DFT results

Ga3Al2Sb5 [C2, No. 5], (100)-oriented surface, 4.8 Å thick layer by SOGGA (remark: doubtful: the gap is so narrow that the bands may be crossed or inverted) -> calculated smallest direct gap 0.180 eV [observed: Al0.4Ga0.6Sb (alloy, F-43m): band gap = 1.16 eV (300 K, cast ingot, p-type 8.6e17 to 2.8e18 cm-3, optical)]